First-principles data

| Crystal | Case | Functional | Remark | log10 of the W(110)/TiO2 uptake rate ratio at 150 °C |
|---|---|---|---|---|
| clean tungsten (110) versus OH-terminated amorphous TiO2 (4.1 OH/nm²) | initial uptake of tetrakis(dimethylamido)hafnium after the inhibitor trimethoxy(propyl)silane (100 Pa; a full layer wherever it stays), precursor pressure at the surface 10 Pa | transition-state theory on optB88-vdW//r2SCAN+rVV10 (no better than guessing on published processes) | r2SCAN+rVV10 missed its lab check on sticking probabilities; first steps on ideal surfaces, not a film's selectivity; one patch of a glass that a learned potential made; this approach missed its lab check on selectivity; uptake on TiO2 is rough | -10.9 |